According to DFT (r2SCAN), amorphous aluminum hafnium oxynitride (Hf/(Al+Hf) = 0.26, N/(N+O) = 0.23) (remark: a learned potential made the glass) has a static dielectric constant ε0 of 12.3.

At the DFT (r2SCAN) level, amorphous Nb0.46La0.35Hf0.19O2.055 (remark: a learned potential made the glass) shows a static dielectric constant ε0 of 23.4.

According to DFT (r2SCAN), amorphous Sn0.71W0.16Zn0.13O2.03 (remark: a learned potential made the glass) has a static dielectric constant ε0 of 15.6.

According to DFT (r2SCAN), amorphous Si0.5B0.26Sr0.14Zr0.1O1.73 (remark: a learned potential made the glass) has a static dielectric constant ε0 of 6.12.

According to DFT (r2SCAN), amorphous Si72B28 oxynitride with 36% N (remark: a learned potential made the glass) has a static dielectric constant ε0 of 4.96.

At the DFT (r2SCAN) level, amorphous hafnium silicon aluminum oxynitride (Si/(Hf+Si+Al) = 0.08, Al/(Hf+Si+Al) = 0.06, N/(N+O) = 0.22) (remark: a learned potential made the glass) shows a static dielectric constant ε0 of 20.0.

According to DFT (r2SCAN), amorphous La0.68Al0.13Si0.13Ti0.06O1.595 (remark: a learned potential made the glass) has a static dielectric constant ε0 of 21.0.

At the DFT (r2SCAN) level, amorphous Nb0.48Hf0.26Y0.2Zr0.06O2.14 (remark: a learned potential made the glass) shows a static dielectric constant ε0 of 21.0.

At the DFT (r2SCAN) level, amorphous hafnium lanthanum aluminum oxynitride (La/(Hf+La+Al) = 0.23, Al/(Hf+La+Al) = 0.07, N/(N+O) = 0.43) (remark: a learned potential made the glass) shows a static dielectric constant ε0 of 23.0.

At the DFT (r2SCAN) level, amorphous Ge0.32As0.28Se0.22S0.18 (remark: a learned potential made the glass) shows a static dielectric constant ε0 of 15.9.

According to DFT (r2SCAN), amorphous La0.62Si0.23Hf0.09Al0.06O1.66 (remark: a learned potential made the glass) has a static dielectric constant ε0 of 17.9.

According to DFT (r2SCAN), amorphous Ga38Zn34Ge28 oxide (remark: a learned potential made the glass) has a static dielectric constant ε0 of 10.7.